First-principles data

Formula & System & Functional & Remark & Result \\
\hline
the aqueous cleavage of the Si-O bond of Si(OH)2-O in the ring Si(OH)2O(SiH2O)4 (a cluster model of SiO2) by water (helped by H3PO4) & 3 further explicit waters, etchant at 1 mol/L, associative path & LC-ωPBE-D3(BJ)/SMD//B3LYP-D4 & this method missed its lab check & Gibbs energy barrier at 25 °C (largest rise from the reactants or any minimum reached first) 83.3 kJ/mol; log10 of the Eyring rate per bond in s⁻¹ (25 °C, 1 mol/L of etchant) -1.8 \\
the aqueous cleavage of the Si-O bond of Si(OSiH3)2(OH)-OSiH3 (a cluster model of SiO2) by water (helped by acetic acid) & 3 further explicit waters, etchant at 1 mol/L, an alternative to the lowest path found, associative path & r2SCAN-D4/SMD//B3LYP-D4 & this method missed its lab check & Gibbs energy barrier at 25 °C (largest rise from the reactants or any minimum reached first) 75.8 kJ/mol \\